- α-cristobalite SiO2(101) with a single-silanol density of 4.9 nm⁻², band of the rock of CH3 bonded to Si (mixed with the antisymmetric Si-C stretch of CH3 bonded to Si; the 3rd highest in wavenumber of 3 such; one mode per cell) at the reacting site after the step O-H* + SiMe3(OEt) → O-SiMe2(OEt)* + CH4, cell area 1.6 nm²: r²SCAN+rVV10 (remark: the product may have lower forms) share of the named motion in the band 58 %
- HfO2 (amorphous, 6.7 surface OH per nm²), Si atom (in a molecule with no bond to the surface; bonded to N and 3 C; one of 2 alike) of intact adsorbed SiMe3(NHSiMe3), coverage = 0.84/nm2: r²SCAN ΔSCF on r²SCAN+rVV10 geometries (remark: not checked against measurements; one small patch, and a learned potential made the glass) core-level Si 2p3/2 binding-energy shift (relative to Si bonded to N and 3 C in gaseous SiMe3(NHSiMe3)) -0.42 eV, initial-state part of the Si 2p3/2 shift (relative to Si bonded to N and 3 C in gaseous SiMe3(NHSiMe3)) 0.38 eV, final-state (screening) part of the Si 2p3/2 shift (relative to Si bonded to N and 3 C in gaseous SiMe3(NHSiMe3)) -0.80 eV
- NH3-mediated oxidation of the Si-H linkage of cluster SiH2(GeH3)-H (SiGe model) by H2O2 in H2O, 3 extra waters included explicitly, relative to the preassociated etchant at 1 M, multistep oxidation path: ωB97M-V/SMD//B3LYP-D4 (remark: this method missed its lab check) gas-phase electronic part of the Gibbs energy barrier at 25 °C 65.1 kJ/mol, continuum solvation part of the Gibbs energy barrier at 25 °C -6.9 kJ/mol, zero-point part of the Gibbs energy barrier at 25 °C 4.3 kJ/mol, thermal enthalpy part of the Gibbs energy barrier at 25 °C -0.4 kJ/mol, entropic (-TΔS) part of the Gibbs energy barrier at 25 °C 51.3 kJ/mol
- yttrium and niobium co-doped tetragonal-phase HfO2 (P42/nmc), at 6.25% and 6.25% of cation sites, respectively, film constrained in plane to the (001) net of the polar phase, biaxially strained by -2%, own lowest-energy orientation, alloy modeled by one Hf28Y2Nb2O64 SQS: HSE06 on r²SCAN+rVV10 geometries (remark: the same calculation in r2SCAN+rVV10 missed its lab check; the tetragonal cell is distorted, and is tetragonal only on average) energy relative to the polar Pca21 film 18.5 meV per formula unit
- monoclinic ZrO2 in P21/c, Al on Zr's site next to a vacancy of O, charge 0, spin 1/2, on the O site with 3 Zr at a mean 2.09 Å, about C1 symmetry, nucleus: Zr with 6 O at 2.04 to 2.29 Å, 3.45 Å from the atom with the most spin: HSE06 (remark: hardly checked against measurements for such a metal; much of the isotropic part may be the PAW potential's error; the isotropic part is numerically unsure by about 3 MHz; the orbital term is left out, and may be large; the isotropic part lacks core polarization) principal ⁹¹Zr hyperfine value (smallest in size) -37.4 MHz, principal ⁹¹Zr hyperfine value (middle in size) -46.6 MHz, principal ⁹¹Zr hyperfine value (largest in size) -75.6 MHz
- diamond cubic Si in Fd-3m, Te on Si's site next to Zn on Si's site, in its lowest form at each charge: HSE06 (remark: a charge isn't stable at this strain) transition level above the valence band top at -2% biaxial strain in the (001) plane in the most favourable orientation (+1/0) -0.003 eV, transition level above the valence band top at +2% biaxial strain in the (001) plane in the most favourable orientation (+1/0) -0.065 eV, transition level above the valence band top at -1% strain under uniaxial stress along [110] in the most favourable orientation (+1/0) -0.008 eV
- alpha-Al2O3, zinc–hydrogen defect pair (Zn_{Al}–H_{i}), charge +1, spin 1/2, about C1 symmetry, nucleus: Al with 6 O at 1.84 to 1.95 Å, 1.93 Å from the atom with the most spin: HSE06 net spin on the atom (in its Voronoi cell) -0.005 electrons, net s spin on the atom (in its PAW sphere) -0.002 electrons, net p spin on the atom (in its PAW sphere) -0.003 electrons, net d spin on the atom (in its PAW sphere) -0.001 electrons
- 4H-SiC, titanium substitutional on carbon, 4H, h-site C, charge +1, 1 unpaired electron, Ti relaxed away from the site, interstitial-plus-vacancy-like: r2SCAN distance from Ti to C (the 3rd to 4th nearest C among the neighbors of Ti and of its starting site) 2.45 Å, stretching force constant between Ti and C (the 3rd to 4th nearest C among the neighbors of Ti and of its starting site) 1.9 eV/Å², distance from Ti to Si (the 4th to 5th nearest Si among the neighbors of Ti and of its starting site) 2.48 Å, stretching force constant between Ti and Si (the 4th to 5th nearest Si among the neighbors of Ti and of its starting site) 6.7 eV/Å², distance from Ti to Si (the 6th nearest Si among the neighbors of Ti and of its starting site) 3.10 Å, stretching force constant between Ti and Si (the 6th nearest Si among the neighbors of Ti and of its starting site) -1.0 eV/Å²